First-principles data

monoclinic Ag2H2OS (Pm, #6) was studied in PBE, where its mean radius of the first coordination shell around the silver site equals 2.364 angstrom.

monoclinic Ag6BiSbO8 (P2, #3) was studied in PBEsol, where its mean radius of the first coordination shell around the silver site equals 2.542 angstrom.